With transition-state theory on RPBE//r2SCAN+rVV10, we obtain for the etch step (*Si)GeCl3 + Cl(g) → *Si• + GeCl4(g) (Cl• breaking the last Ge-Si back bond, from the Ge side; once the site has reacted with 2 Cl2) on Si0.5Ge0.5(100)-(2×1), with one Cl on each dimer atom (bonded neighbors of one Ge in the initial state: Cl (2.17 Å), Cl (2.18 Å), Cl (2.19 Å), Si (2.53 Å), lateral cell area 1.22 nm²) (remark: r2SCAN+rVV10 missed its lab check on barriers; a lower path may exist; includes the strain of a crowded layer; one random arrangement of the alloy; semilocal DFT tends to lower or remove radicals' barriers) a base-10 logarithm of the forward rate constant in s⁻¹ at 25 °C, with the adsorbed state as the initial state of 5.0.

Calculations on a shorted PbZr0.5Ti0.5O3-based FeCAP (P4mm phase, (001) orientation) with V(001) electrodes (17 cation planes thick, ending in PbO, ordered alloy, bcc V strained to fit the film, single domain) with r2SCAN+rVV10 (remark: this method missed its lab check; the electrode is strained by up to 5.3%; an interface reacted; includes any change in the interface's bonding) yield a ΔΦB for electrons (P away from electrode − P toward electrode) of 0.36 eV and an effective electrode screening length (λ_eff) of 0.020 Å.

Calculations on N-site Bi at the (111) ISF in aluminum nitride (space group F-43m, #216) (in the q = 0 charge state) with PBEsol on rescaled r2SCAN geometries (VASP) (remark: not checked against measurements) yield a segregation energy at the site closest to the fault plane (negative = bound) of 0.322 eV and a ΔE_seg (most favorable site near the fault, negative = segregation favored) of -0.163 eV.

Calculations on a gain peak (mostly the symmetric N-H stretch of hydrogen-bonded NH2 bonded to Si) in the infrared difference spectrum (after less before, reacting groups only, field normal to the surface, 20 cm-1 line width) of the step Ru(chd)(CO)3 → Ru(chd)(CO)2* + CO (chd = 1,3-cyclohexadiene) on β-Si3N4(0001) (NH2: 6.0 nm⁻², NH: 6.0 nm⁻²) (A_cell = 1.5 nm²) with r2SCAN+rVV10 (remark: not checked against measurements; the product may have lower forms) yield an integrated absorption intensity A gained per cell, as for one IR line of equal height of 12 km/mol.

Calculations on SiCl3* → SiCl2* + Cl* on Si/Ti-terminated Ti5Si3(0001) with optB88-vdW//rev-vdW-DF2 (remark: not checked against measurements; the program warned about an electronic state) yield a reaction energy with each species adsorbed separately of -1.48 eV.

With HSE06 ΔSCF, we obtain for a Hf atom (bonded to 5 O at 1.98 to 2.34 Å and 1 H at 1.99 Å; bonded to the added H; 1.3 Å into the orthorhombic Hf0.5Zr0.5O2 from the interface) at an O vacancy with added 2 H (charge -2; 0.1 Å into the amorphous SiO2 from the interface) in a stack of interface model of orthorhombic Hf0.5Zr0.5O2(100) on a-SiO2 (remark: atoms' shifts narrowly missed their lab check; one small model of the interface; the alloy is an ordered stand-in; the frozen core made Hf's shifts 21% too large in test molecules) a Hf 4f BE shift with respect to the mean line of pristine o-Hf0.5Zr0.5O2 of -1.32 eV.

Calculations on interstitial O in amorphous InGaZnO4 of low density (4.75 g/cm³) (at a site where it rests at charge 0 as a peroxide ion, with O bonded to Zn at 1.96 Å, Ga at 2.13 Å, and O bonded to Zn at 2.02 Å, In at 2.16 Å, Fermi level at the conduction band minimum, against ½O2) with HSE06 (relaxed in HSE06) (remark: a learned potential made the glass; not checked against measurements, and a related check on crystals missed; one site in one model; a lower form of another sort isn't counted) yield an E^f (q = -1) of -0.21 eV.

With ωB97X-D3(BJ), we obtain for the entrance-channel complex of the gas-phase PtF5I + HI → PtF4I2 + HF protolysis (total spin 1) an entropy relative to the separated reactants at 298 K and 1 bar of -120.5 J/(mol K), a F–I bond length for the shorter additional bond between the two reactants of 2.40 Å, a bond order (Mayer) of the shorter extra fluorine–iodine bond joining the two reactants of 0.33, a fluorine–iodine interatomic distance (longer additional reactant–reactant bond) of 2.57 Å, a F-I Mayer bond index for the longer of the additional bonds between the reactant fragments of 0.16 and a net Hirshfeld charge on the first reactant moiety of -0.49 e.

With rev-vdW-DF2, we obtain for Al(CH3)2Cl on aluminum-terminated RuAl(100) with a pre-existing acetylacetonate (acac) coverage of 2.5 per nm² (1.61 nm² cell, acac: acetylacetonate) a smallest bond length between Cl of the adsorbate and Al of the surface of 2.50 Å, a d(Al–C) in the adsorbate of 1.97 Å and a d(Al–Cl) in the adsorbate of 2.33 Å.

With ωB97M-V/SMD//B3LYP-D4, we obtain for the intermediate in the aqueous oxidation of the Si-Si bond of SiF3-SiH2CH3 (a cluster model of carbon-doped silicon) by HO2⁻ (3 further explicit waters, etchant at 1 mol/L, multistep oxidation; at this point: adduct) a WBI of the Si–Si bond to the leaving group of 0.85, a charge of the central Si in Knizia's intrinsic atomic orbital scheme of 1.63 e, a net atomic charge of the leaving Si from IAO population analysis of 0.52 e and a Wiberg bond order (WBO) of the new silicon–oxygen bond of 0.55.

With rev-vdW-DF2, we obtain for the reaction CH3CH2I* → CH3CHI* + H* on Ru(0001) precovered with 2.9 tmm per nm² (1.02 nm² cell, tmm: trimethylenemethane) (remark: this method missed its lab check on clean surfaces' barriers; it binds differently on the clean surface; the clean surface's value is doubtful; further bonds break past the saddle) a ΔEa,app (covered − clean), with gas-phase reference states of 2.28 eV.

With r2SCAN, we obtain for GaSb (F-43m) with Si on 6.25% of the Sb sites (1.1×10²¹ cm⁻³) (periodic array of neutral dopants, at the undoped r2SCAN+rVV10 lattice, no spin-orbit coupling) (remark: the same calculation in HSE06 missed its lab check) an upward shift of the absorption onset energy of 0.708 eV, a m*h,opt of 0.352 m_0 and an ωp (unscreened) of 2.07 eV.

With ωB97M-V//ωB97X-D3(BJ), we obtain for the gas-phase dissociation InCl2(hfac) → InCl2 + hfac (hfac: hexafluoroacetylacetonato) (remark: not checked against measurements) a bond strength (BDE, 0 K) of 3.78 eV.

Calculations on the H-H pair (H_i–H_i) in zirconium orthosilicate (space group I41/amd, #141) (charge +1, spin 1/2, about C1 symmetry, nucleus: Si with 4 O at 1.60 to 1.69 Å, 3.87 Å from the atom with the most spin) with r2SCAN on HSE06 geometries (remark: this charge is never the stable one; the isotropic part lacks core polarization) yield an isotropic HFCC of ²⁹Si of -8.10 MHz and an axial spin-dipolar term b of the ²⁹Si A-tensor (A∥ = a_iso + 2b) of -0.38 MHz.

With r2SCAN+rVV10, we obtain for the reaction 1/2 I2(g) → I(surface) on Ir(100) slab, initially bare, with I surface coverage of 3.4 atoms per square nanometre (A = 1.18 nm² per surface cell) (remark: this method missed its lab check) a mean energy change of the reaction on going from zero to this coverage of -2.67 eV and a mean reaction energy between 0.9 nm⁻² and this coverage of -2.63 eV.

With PBE0-D3(BJ)//ωB97X-D3(BJ), we obtain for the homogeneous gas-phase silylation step Sn(CH3)4 + Si2H6 → Sn(SiH3)(CH3)3 + SiH3CH3 (remark: not checked against measurements) an enthalpy change from reactants to products at 298 K of -37.1 kJ mol⁻¹.

With ωB97M-V/SMD//B3LYP-D4, we obtain for aqueous-phase Ti–O bond scission via O-attack of NH2OH on the TiO2 model cluster Ti(OH)3-OTi(OH)3 (3 additional explicit H₂O, etchant at 1 mol L⁻¹, path starting with binding of the new group at the metal center) (remark: this method missed its lab check; includes the metal's uptake of water; the metal may hold too few waters; forms with a further bridge, which can be much lower, were left out) a Gibbs free energy of association of the separated reactants into the reactant complex at 25 °C of 8.1 kJ mol⁻¹, a free energy of TS1 (Ti–O formation with H transfer) relative to the isolated reactants at 25 °C of 12.2 kJ mol⁻¹, a ΔG(INT) relative to isolated reactants (bond unbroken, new metal-bound group other than H₂O, T = 25 °C) of -14.6 kJ mol⁻¹, a relative free energy of TS2 at 25 °C (Ti-O cleavage, separated reactants taken as zero) of 26.1 kJ mol⁻¹ and a Gibbs free energy of the product complex relative to the separated reactants at 25 °C of 10.8 kJ mol⁻¹.

With HSE06 on r2SCAN geometries, we obtain for an O atom (bonded to 1 In and 2 Zn; to 2 In and 2 Zn without the defect; 2.34 Å from the defect) at interstitial H (charge +1; as a hydroxyl; nearest metals In at 2.6 Å, In at 2.6 Å, In at 2.8 Å, Zn at 2.9 Å and Zn at 3.1 Å) in non-crystalline In-Zn oxide of metal composition In:Zn = 1:1 (remark: such values missed their lab check; a learned potential made the glass) an oxygen-17 quadrupolar coupling C_Q of 4.00 MHz.

With B3LYP-D4/C-PCM, we obtain for TS2 for Si–N bond cleavage in SiF3–N(SiH3)2 (silicon nitride cluster model) by OH⁻ in water (1 further explicit water, etchant at 1 mol/L, associative path; at this point: Si-N breaks and 2 H transfers) a silicon–nitrogen separation along the bond to the leaving group of 2.010 Å and an imag. freq. (abs. value) of 186 1/cm.

Calculations on a bilayer of ZrSSe (S-Zr-Se from the bottom) on SnSe2 sliding from AbC AbC to AbC BcA stacking (sites lettered from the bottom, anions in capitals, strained to a common lattice) with optB86b-vdW (remark: not checked against measurements; sensitive to the choice of valence shells) yield an Eb in AbC AbC stacking of 20.85 meV/Å², a barrier for layer sliding away from the AbC AbC registry of 23.43 meV per unit cell, a sliding barrier per unit area out of AbC AbC stacking of 1.907 meV/Å², an energy barrier for sliding out of AbC BcA stacking of 4.71 meV per unit cell and a max. interlayer shear stress τ_max leaving AbC AbC stacking order of 353 MPa.

With PBEsol + Landauer transport, we obtain for the bcc Mo Σ17(530)/[001] symmetric tilt GB with Ti solute atoms (Mo-site substitution, solute areal density 3.46 nm⁻²) (remark: the same calculation in r2SCAN missed its lab check on pure metals' clean boundaries; the solute hardly binds there; the solute's site lies off the boundary plane; may not be converged) a solute-induced increase in specific grain boundary resistance of 0.165 fΩ m², a specific resistance of 0.976 fΩ m², a R̄ of 54.7 % and a G/A (Landauer) of 0.5605 ×10¹⁵ S/m².

With LC-ωPBE-D3(BJ)/SMD//B3LYP-D4 with no outer waters, we obtain for the aqueous conversion of [Ru(C2HO4)(H2O)5]⁺ (octahedral, singlet, ligand bound by 1 carboxyl O, protonated at carboxyl O) to [Ru(C2HO4)(H2O)4]⁺ (octahedral, singlet, ligand bound by 2 carboxyl O, protonated at carboxyl O) (balanced by liquid water; ligand, in any protonation state: oxalate) (remark: not checked against measurements) a ΔG° at 25 °C of 0.9 kJ mol⁻¹.

Calculations on the fluorine-on-oxygen substitutional defect in amorphous indium-gallium-zinc oxide (In:Ga:Zn molar ratio of 4:1:1) (oxygen position formerly bound to one zinc (2.02 Å) and three indium atoms (2.16, 2.16, 2.39 Å)) with HSE06 (remark: a learned potential made the glass; not checked against measurements; one site in one model) yield a Fermi level, counted upwards from the conduction band minimum, at which the ion takes two electrons and parts into a neutral O vacancy and a distant ion (charge +1) of 0.84 eV.

With PBEsol at r2SCAN's lattice, we obtain for the N-Sr pair (N_O–Sr_Hf) in ordered Hf0.5Zr0.5O2 (space group Pc, #7) (polar orthorhombic phase, Hf and Zr in alternate (001) planes, charge +2, at a 3-fold site of O, C1 symmetry, local vibrational mode: the highest of 2) (remark: its lab check passed, but had no case like this) a harmonic wavenumber of 1125 1/cm.